GGA-PBE gives CuPt [P4/nmm] ((2+2) SL) (remark: doubtful) an electronic DOS in a window of about ±0.4 eV centered on the Fermi energy of 0.711 states/eV per atom.
GGA-PBEsol gives ordered Al₀.₂₅In₀.₂₅Ga₀.₅Sb [Pm] ((3+3) SL) a D_calc of 5.287 g/cm3, an average distance from each atom to its closest neighbor of 2.670 Å, a cell parameter a of 7.238 Å, a b lattice parameter of 13.18 Å, a cell length c of 7.589 Å and a conventional unit cell angle β of 90.00 deg.
MACE-MPA-0 (machine-learned potential) gives TiNbCo₂Pt₂Al₂ [Pmmm] ((2+2) SL) a mean atomic volume of 14.2 Å^3/atom.
PBE+D3(BJ) predicts that MoVS₂TeSe [P3m1] ((1+1) SL) has an electronic DOS in a window of about ±0.4 eV centered on the Fermi energy of 0.352 states/eV per atom, a near-EF spin polarization of -25.57 % and a largest local spin magnetic moment μ_spin of 0.643 μ_B.
DFT-LDA gives SnMoNi6 [P21/m] (2 + 2 superlattice) a heat of formation of -0.16 eV per atom.
GFN1-xTB (tight binding) gives NbWSSe₃ [Pmm2] a mean atomic volume of 17.7 Å^3/atom.
r2SCAN meta-GGA predicts that SrPdPt [Imma] ((1+1) SL) has a heat of formation of -0.82 eV per atom.
PET-OMAD-S (machine-learned potential) predicts that ordered Cs₀.₅Rb₀.₅SnBr₃ [P4/mmm] ((1+1) SL) has a bulk modulus K of 21 GPa.
r2SCAN+D3(BJ)-ATM predicts that NbW [P4/nmm] (4 + 4 superlattice) has a mean atomic volume of 16.7 Å^3/atom.
rVV10 predicts that ordered GeS₀.₅Te₀.₂₅Se₀.₂₅ [Pm] ((3+3) SL) has a mean nearest-neighbour (NN) distance of tellurium for a coordination number of 3 of 2.802 Å and a mean nearest-neighbour (NN) distance of selenium for a coordination number of 3 of 2.635 Å.
In the lab, WO3 (monoclinic, P21/c) shows a band gap of 2.79 eV (powder, sheet-like crystals with predominant {002} facets). HSE06@PBE gives WO₃ (tungstia) [P4/nmm] a theoretical electronic band gap of 2.21 eV.
PW91 predicts that HfTiN [Cmmm] ((1+1) SL) has an electronic DOS in a window of about ±0.4 eV centered on the Fermi energy of 0.495 states/eV per atom.